DFT results

Vashishta (force field) gives wurtzite InP (-2% biaxial strain in the (0001) plane) a lowest optical phonon frequency at Γ (imaginary shown as negative) of 74.45 cm⁻¹.
PET-OMAD-S (machine-learned potential) gives ordered AlP0.5Sb0.5 in P-4m2 (+2.4% shear strain between [110] and [001]) a lowest optical phonon frequency at Γ (imaginary shown as negative) of 92.42 cm⁻¹.
PW91 predicts that GaAlSbBi in P3m1 (+1.5% biaxial strain in the (0001) plane) has a lowest optical phonon frequency at Γ (imaginary shown as negative) of 34.80 cm⁻¹.
DFT (LDA) gives In2PSb in P3m1 (+1.5% uniaxial strain along [0001]) a lowest optical phonon frequency at Γ (imaginary shown as negative) of 37.11 cm⁻¹.
DFT-PBEsol predicts that Gd2O2Se in P-3m1 (+1.5% uniaxial strain along [0001]) has a lowest optical phonon frequency at Γ (imaginary shown as negative) of 101.1 cm⁻¹.
optB88-vdW gives TiNbAl6 in Cmmm a lowest optical phonon frequency at Γ (imaginary shown as negative) of 154.5 cm⁻¹.
SevenNet-0 (machine-learned potential) predicts that Al2BiLaO6 in P4/mmm has a lowest optical phonon frequency at Γ (imaginary shown as negative) of -137.8 cm⁻¹.
DFT-PBEsol gives HfN2Nb in P-6m2 (+1% uniaxial strain along [11-20]) a lowest optical phonon frequency at Γ (imaginary shown as negative) of 136.8 cm⁻¹.
Experimentally, unstrained LiOH (tetragonal, P4/nmm) has a refractive index of 1.46 (at 589 nm, single value for anisotropic crystal). PBE+D3(BJ) predicts that LiOH in P4/nmm (-1.5% uniaxial strain along [100]) has a lowest optical phonon frequency at Γ (imaginary shown as negative) of 286.4 cm⁻¹, an average high-frequency dielectric constant of 2.374 and an orientationally averaged refractive index in the long-wavelength limit of 1.541.
DFT (LDA) predicts that Bi2CaMg2 in P-3m1 (-1.5% uniaxial strain along [0001]) has a lowest optical phonon frequency at Γ (imaginary shown as negative) of 62.18 cm⁻¹.
DFT-r2SCAN predicts that ordered Ga0.8Al0.2P in I-4m2 has a lowest optical phonon frequency at Γ (imaginary shown as negative) of 81.32 cm⁻¹, an average high-frequency dielectric constant of 8.922 and an orientationally averaged refractive index in the long-wavelength limit of 2.987.
DFT-PBEsol gives O4SiTi in F-43m a lowest optical phonon frequency at Γ (imaginary shown as negative) of 17.06 cm⁻¹, an average high-frequency dielectric constant of 2.597, an orientationally averaged refractive index in the long-wavelength limit of 1.612 and a Δn (ne − no) of 0.000.